First-principles data

When Hf3Co2Ga4 [P-6] is calculated with r2SCAN with spin–orbit coupling, the magnetic anisotropy constant is -0.080 MJ/m³ and the magnetic anisotropy energy is -0.071 meV per magnetic atom.